First-principles data

At the CCSD(T)//ωB97X-D3(BJ) level, the vapor-phase oxidative addition (OA) step RhCl(CO)2 + CH4 → RhH(CH3)Cl(CO)2 (remark: the same calculation in ωB97M-V missed its lab check on activation energies; its basis overbinds saddles with such heavy atoms, so the barrier is probably too low) shows an activation enthalpy at 298 K (from separated reactants, singlet path) of 56.4 kJ/mol.

According to ωB97M(2)//PBE0-D3(BJ), the gas-phase reaction P(NEtMe)3 → PH(NEtMe)2 + MeN=CHMe (remark: not checked against measurements) has an activation enthalpy at 298 K (one step) of 274.3 kJ/mol.

At the PBE0-D3(BJ) level, the gas-phase reaction BMe2(NiPr2) → BHMe2 + iPrN=CMe2 (remark: not checked against measurements) shows an activation enthalpy at 298 K (one step) of 201.7 kJ/mol and an activation entropy at 298 K and 1 bar (one step) of 0 J/(mol K).

At the ωB97M-V//ωB97X-D3(BJ) level, the gas-phase protolysis Al(CH3CH(CH3)O)(CH3)2 + HCl → Al(CH3CH(CH3)O)(CH3)Cl + CH4 (remark: this method missed its lab check on activation energies) shows an activation enthalpy at 298 K (from separated reactants, singlet path) of 7.6 kJ/mol.

According to PBE0-D3(BJ)//ωB97X-D3(BJ), the reaction of Rh(CH2CHCH2)3 with CH3OH to form Rh(CH2CHCH2)2(CH3O) and CH3CHCH2 in the gas phase (remark: the same calculation in ωB97M-V missed its lab check on activation energies; the saddle lies below the separated products) has an activation enthalpy at 298 K (from separated reactants, singlet path) of 43.6 kJ/mol.

According to PBE0-D3(BJ)//ωB97X-D3(BJ), the gas-phase insertion Pt(CH3)2(cod) + SiF2 → Pt(SiF2CH3)(CH3)(cod) (cod: 1,5-cyclooctadiene) (remark: the same calculation in ωB97M-V missed its lab check on activation energies) has an activation enthalpy at 298 K (from separated reactants, singlet path) of -49.8 kJ/mol.

At the PW6B95-D3(BJ)//ωB97X-D3(BJ) level, the gas-phase abstraction WH2Cp2 + NH2 → WHCp2 + NH3 (remark: the same calculation in ωB97M-V missed its lab check on activation energies; strong spin-orbit coupling is left out) shows an activation enthalpy at 298 K (from separated reactants, doublet path) of -11.1 kJ/mol.

According to ωB97M-V//PBE0-D3(BJ) in PySCF, the gas-phase reaction VI4 + H2O → VI3(OH) + HI (remark: not checked against measurements; the barrier from the reactants' complex may be much higher) has an activation enthalpy at 298 K (one step, from separated reactants) of 45.4 kJ/mol.

According to CCSD(T)//ωB97X-D3(BJ), the reaction of MoOCl4 with H2O2 to form MoO(OOH)Cl3 and HCl in the gas phase (remark: the same calculation in ωB97M-V missed its lab check on activation energies; its basis overbinds saddles with such heavy atoms, so the barrier is probably too low) has an activation enthalpy at 298 K (from separated reactants, singlet path) of 22.9 kJ/mol.

According to PW6B95-D3(BJ)//ωB97X-D3(BJ), the gas-phase silylation Cu(P(CH3)3)(acac) + SiH4 → Cu(P(CH3)3)(SiH3) + Hacac (Hacac: acetylacetone (enol), acac: acetylacetonate) (remark: not checked against measurements) has an activation enthalpy at 298 K (from separated reactants, singlet path) of 109.2 kJ/mol.

According to PBE0-D3(BJ), the gas-phase reaction Ru(EtCp)Me(CO)2 + NH3 → Ru(EtCp)(NH2)(CO)2 + CH4 (remark: not checked against measurements; the barrier from the reactants' complex may be much higher) has an activation enthalpy at 298 K (one step, from separated reactants) of 219.6 kJ/mol and an activation entropy at 298 K and 1 bar (one step, from separated reactants) of -141 J/(mol K).

At the PBE0-D3(BJ)//ωB97X-D3(BJ) level, the reaction of TaF5 with HI to form TaF4I and HF in the gas phase (remark: the same calculation in ωB97M-V missed its lab check on activation energies; the saddle lies below the separated products) shows an activation enthalpy at 298 K (from separated reactants, singlet path) of 29.2 kJ/mol.

At the r²SCAN-D4//ωB97X-D3(BJ) level, the reaction of TiCl4 with CH3OH to form Ti(CH3O)Cl3 and HCl in the gas phase (remark: the same calculation in ωB97M-V missed its lab check on activation energies) shows an activation enthalpy at 298 K (from separated reactants, singlet path) of 7.6 kJ/mol.

According to ωB97M(2)//PBE0-D3(BJ), the gas-phase reaction Ti(C5Me5)(OiPr)3 → Ti(C5Me5)H(OiPr)2 + Me2CO (remark: not checked against measurements) has an activation enthalpy at 298 K (one step) of 213.0 kJ/mol.

According to PBE0-D3(BJ), the gas-phase reaction B(vinyl)Cl2 → BHCl2 + C2H2 (remark: not checked against measurements) has an activation enthalpy at 298 K (one step) of 247.3 kJ/mol and an activation entropy at 298 K and 1 bar (one step) of -6 J/(mol K).

At the PBE0-D3(BJ) level, the gas-phase reaction Si2Cl6 + HF → Si(SiCl3)FCl2 + HCl (remark: not checked against measurements; the barrier from the reactants' complex may be much higher) shows an activation enthalpy at 298 K (one step, from separated reactants) of 95.9 kJ/mol and an activation entropy at 298 K and 1 bar (one step, from separated reactants) of -131 J/(mol K).

At the ωB97M(2)//PBE0-D3(BJ) level, the gas-phase reaction AsH2(iBu) → AsH + isobutane (remark: not checked against measurements; the products need a change of spin) shows an activation enthalpy at 298 K (one step) of 199.5 kJ/mol.

At the r²SCAN-D4//ωB97X-D3(BJ) level, the gas-phase abstraction Ni(acac)2 + Cl → Ni(CH3C(O)CHC(CH2)O)(acac) + HCl (acac: acetylacetonate) (remark: the same calculation in ωB97M-V missed its lab check on activation energies; a ground state's spin is unsure) shows an activation enthalpy at 298 K (from separated reactants, quartet path) of -56.2 kJ/mol.

According to ωB97M(2)//PBE0-D3(BJ), the gas-phase reaction GaH2(SiMe3) → GaH + SiHMe3 (remark: not checked against measurements) has an activation enthalpy at 298 K (one step) of 140.8 kJ/mol.

At the optB88-vdW//PBE0-D3(BJ) level, the gas-phase reaction CH2CHOH → C2H2 + H2O (remark: the same calculation in ωB97M-V missed its lab check on main-group barriers) shows an activation enthalpy at 298 K (one step) of 313.2 kJ/mol.

According to r²SCAN-D4//ωB97X-D3(BJ), the gas-phase abstraction Ru(CH2CHCHCH2)(PhEt) + CH3 → Ru(cyclo[C(CH2CH2)CHCHCHCHCH])(CH2CHCHCH2) + CH4 (PhEt: ethylbenzene) (remark: the same calculation in ωB97M-V missed its lab check on activation energies) has an activation enthalpy at 298 K (from separated reactants, doublet path) of 42.8 kJ/mol.

At the PBE0-D3(BJ) level, the gas-phase reaction HfCp(NMe2)3 + HF → HfF(NMe2)3 + CpH (remark: not checked against measurements; the barrier from the reactants' complex may be much higher) shows an activation enthalpy at 298 K (one step, from separated reactants) of 27.4 kJ/mol and an activation entropy at 298 K and 1 bar (one step, from separated reactants) of -150 J/(mol K).

At the PW6B95-D3(BJ)//ωB97X-D3(BJ) level, the reaction of SiCl4 with HCOOH to form SiCl3OCHO and HCl in the gas phase (remark: the same calculation in ωB97M-V missed its lab check on activation energies) shows an activation enthalpy at 298 K (from separated reactants, singlet path) of 75.4 kJ/mol.

According to r²SCAN-D4//ωB97X-D3(BJ), the exchange reaction BBr3(g) + Zn(C2H5)2(g) → BBr2CH2CH3(g) + Zn(C2H5)Br(g) (remark: not checked against measurements) has an activation enthalpy at 298 K (from separated reactants, singlet path) of 2.5 kJ/mol.